Simulation summary

compound; case; method; result
hcp Ru(0001) with a C coverage of 7.9 atoms/nm², randomly deposited and annealed; ensemble average over 2 supercells, each 101 Å² in surface area; r²SCAN; mean interatomic distance of bonded Ru–C pairs linking added atoms and substrate 1.94 Å
RuSi(110) (CsCl structure type) with a single C atom adsorbed per surface supercell; periodic surface cell of 96 Å²; r²SCAN; "mean interatomic distance of bonded Ru–C pairs linking added atoms and substrate 2.20 Å; mean interatomic distance of bonded Si–C pairs linking added atoms and substrate 1.81 Å"